Calculated properties

gallium(III) nitride, boron–indium complex (BGa–InGa), lowest-energy structure taken separately for each charge
functional: r²SCAN
remark: not checked against measurements
minimum eigenvalue of the elastic dipole tensor P(q = +1), electron chemical potential at the VBM (positive for a defect that expands the host): -2.5 eV
intermediate principal component of the defect elastic dipole in charge state +1, Fermi energy at the valence-band maximum, positive for a defect that expands the host: -0.1 eV
P_max(q = +1, EF = E_VBM), largest eigenvalue of the elastic dipole tensor (positive = expansion): 6.3 eV